Simulation summary

compound & symmetry & method & result \\
\hline
monoclinic Yb2SiS4 & P21/m & DFT-r2SCAN & principal component of the electric field gradient at the silicon site 0.48 ×10²¹ V/m²; Si quadrupolar asymmetry parameter ηQ 0.64 \\
tetragonal Bi2CmO4Br & P4/mmm & DFT-r2SCAN & me* (∥ ab) 0.22 mₑ; effective mass of electrons along the crystallographic c axis 0.54 mₑ \\
monoclinic CsBaSiO4H & P21 & r2SCAN shifted to the HSE06 gap & refractive index for 589 nm light polarised parallel to the a-axis 1.65; refractive index at 589 nm for light polarized along b 1.65; refractive index at 589 nm normal to the ab plane 1.67 \\
monoclinic Al11IrSr & C2/m & DFT-r2SCAN & plasma frequency 5.61 eV; √⟨v_F²⟩ 7.90 ×10⁵ m/s; λ × ρ0 13.3 ×10⁻¹⁶ Ω m²; smallest principal plasma frequency 4.23 eV; ħω_p (max) 6.80 eV; figure of merit ρλ along the optimal transport axis 9.31 ×10⁻¹⁶ Ω m² \\
CuInF5 & C2/c & DFT-r2SCAN & hole effective mass along the b axis 1.9 mₑ; valence-band hole effective mass at an angle of 3° to c 20 mₑ \\
La4ZnIn3 & P4/mmm & DFT-r2SCAN & interband ε2 at 0.5 eV 32; interband ε2 at 0.75 eV 37; interband ε2 at 1 eV 37; interband ε2 at 1.25 eV 33; interband ε2 at 1.5 eV 32; interband ε2 at 2 eV 25 \\
tetragonal Cd2GeSiAs4 & I-4 & GW (G₀W₀@r2SCAN) & theoretical energy gap 1.02 eV \\
tetragonal PuPoO4 & I41/amd & r2SCAN shifted to the HSE06 gap & zero-frequency electronic refractive index 2.43; high-frequency relative permittivity 5.89; n at 589 nm 2.52; long-wavelength refractive-index anisotropy 0.025; birefringence at a wavelength of 589 nm 0.027; Abbe number Vd 18 \\